Calculated properties

r2SCAN+rVV10 gives MgO(001) covered by Ta(110) (remark: this method failed a lab check: a work of adhesion's change between two substrates) a work of separation of 0.920 J/m², a work of adhesion (at most twice the metal's surface energy) of 0.923 J/m² and a contact angle of 133 degrees.
r2SCAN+rVV10 predicts that RuO$_2$(110) deposited on CaTi$_2$O$_4$(001), fit 2 has a work of separation of 2.61 J/m², a shortest distance across of 1.76 Å and a contact potential of 2.61 eV.